Simulation summary

According to LAK on r²SCAN geometries, an O atom (bonded to 4 Zn; 2.56 Å from the defect) at an O vacancy holding two H (charge 0; as two H on metals; the missing O was bonded to 1 In and 3 Zn; nearest metals In at 2.0 Å, Zn at 2.1 Å, Zn at 2.1 Å, Zn at 2.3 Å and In at 3.3 Å) in amorphous In-Zn-O with In:Zn = 1:3 (remark: such values missed their lab check; a learned potential made the glass) has a quadrupole coupling C_Q of ¹⁷O of 2.28 MHz.

According to HSE06 on r²SCAN geometries, an O atom (bonded to 2 In and 1 Ga; 2.87 Å from the defect) at interstitial H (charge +1; as a hydroxyl; nearest metals In at 2.5 Å, In at 2.5 Å, In at 2.8 Å, In at 3.0 Å and In at 3.3 Å) in a-InGaZnO (In:Ga:Zn = 4:1:1) (remark: such values missed their lab check; a learned potential made the glass) has a quadrupole coupling C_Q of ¹⁷O of 4.57 MHz.

According to LAK on r²SCAN geometries, an O atom (bonded to 1 In and 2 Ga; 3.07 Å from the defect) at an O vacancy (charge +2; the missing O was bonded to 1 In and 2 Ga; nearest metals Ga at 2.2 Å, In at 2.3 Å, Ga at 2.7 Å, Ga at 2.9 Å and Ga at 3.3 Å) in amorphous In-Ga-O with In:Ga = 1:5 (remark: such values missed their lab check; a learned potential made the glass) has a quadrupole coupling C_Q of ¹⁷O of 5.34 MHz.

At the r2SCAN level, an O atom (bonded to 3 Ga; 3.11 Å from the defect) at an O vacancy (charge 0; the missing O was bonded to 2 Ga and 2 Zn; nearest metals Zn at 2.1 Å, Ga at 2.2 Å, Ga at 2.2 Å, Zn at 2.3 Å and Ga at 3.5 Å) in amorphous Ga-Zn-O with Ga:Zn = 2:1 (remark: such values missed their lab check; a learned potential made the glass; the sign means little, as η is near 1) shows a quadrupole coupling C_Q of ¹⁷O of 4.07 MHz and a field-gradient asymmetry η of 0.92.

At the LAK on r²SCAN geometries level, an O atom (bonded to 1 Ga and 2 Zn; 3.34 Å from the defect) at an O vacancy (charge +2; the missing O was bonded to 4 Zn; nearest metals Zn at 2.3 Å, Zn at 2.5 Å, Zn at 2.7 Å, Zn at 2.7 Å and Ga at 3.3 Å) in amorphous Ga-Zn-O with Ga:Zn = 1:1 (remark: such values missed their lab check; a learned potential made the glass) shows a quadrupole coupling C_Q of ¹⁷O of 5.13 MHz.

According to r²SCAN with semicore states, an O atom (bonded to 4 In at 2.09 to 2.39 Å) (the higher in coupling of 2 such) in amorphous In-Zn-O with In:Zn = 5:1 (sample 3, generated by quenching, no defect introduced) (remark: such values missed their lab check; a learned potential made the glass) has a quadrupole coupling C_Q of ¹⁷O of 2.43 MHz.

At the LAK on r²SCAN geometries level, an O atom (bonded to 2 In and 2 Zn; 3.99 Å from the defect) at an O vacancy with one H 2.6 Å away (charge -1; as H on metal; the missing O was bonded to 1 In, 1 Ga and 1 Zn; the metals nearest to the vacant site are In at 1.5 Å, Ga at 1.6 Å, Ga at 2.6 Å, Ga at 3.5 Å and Ga at 3.6 Å) in a-InGaZnO4 (remark: such values missed their lab check; a learned potential made the glass; the structure isn't a minimum in HSE06; metals trap two of the electrons, and in HSE06 such forms are almost never as stable as charge +1) shows a quadrupole coupling C_Q of ¹⁷O of 2.11 MHz.

According to r2SCAN, an O atom (bonded to 1 In and 3 Zn; 3.17 Å from the defect) at an O vacancy holding one H (charge +1; as H on metal; the missing O was bonded to 2 In and 1 Zn; nearest metals Zn at 1.8 Å, In at 2.0 Å, In at 2.3 Å, In at 3.2 Å and Zn at 3.5 Å) in amorphous In-Zn oxide (In:Zn = 1:2) (remark: such values missed their lab check; a learned potential made the glass) has a quadrupole coupling C_Q of ¹⁷O of 2.87 MHz and a field-gradient asymmetry η of 0.85.